First-principles data

1. alpha-cristobalite SiO2 (101) surface, single silanol coverage 4.9 /nm², reaction O-SiH2Me* + O3 → O-SiH2(OOOMe)* (oxidant's insertion; following O-H* + SiH3Me → O-SiH2Me* + H2; the grafted Si is bonded to one O of the surface), 1.63 nm² surface cell: r2SCAN+rVV10 d(Si–O) at the TS (bond formed) 1.80 angstrom, d(C–O) at the TS (bond formed) 3.09 angstrom, TS bond length of the Si–C bond that is cleaved 2.10 angstrom, lower bound on the imaginary mode frequency at the first-order saddle point 214 cm⁻¹
2. adsorbate-free (10-10) surface of wurtzite-type ZnO, reaction SiH2(NEt2)2 → SiH2(NEt2)* + NEt2* (dissociative adsorption), 1.34 nm² surface cell: r2SCAN+rVV10 (remark: crowded by its periodic images; the saddle may be that of another motion) d(Si–O) at the TS (bond formed) 1.64 angstrom, d(N–Zn) at the TS (bond formed) 1.95 angstrom, TS bond length of the Si–N bond that is cleaved 2.88 angstrom, lower bound on the imaginary mode frequency at the first-order saddle point 45 cm⁻¹